We ran hybrid DFT (HSE06) on a (010)-oriented Al<sub>3</sub>GaP<sub>2</sub>Sb<sub>2</sub> surface (Cm) (thickness t = 8.2 Å) and found that its average distance from each atom to its closest neighbor is 2.419 Å, its extent of the slab's atomic coordinates along the surface normal is 6.991 Å and its minimum distance between any two atoms is 2.315 Å.
We ran DFT (r2SCAN) on a (100)-oriented Cu<sub>2</sub>Y<sub>2</sub>O<sub>5</sub> surface (C2/m) (thickness t = 17.2 Å) and found that its average distance from each atom to its closest neighbor is 1.974 Å, its extent of the slab's atomic coordinates along the surface normal is 15.64 Å and its minimum distance between any two atoms is 1.864 Å.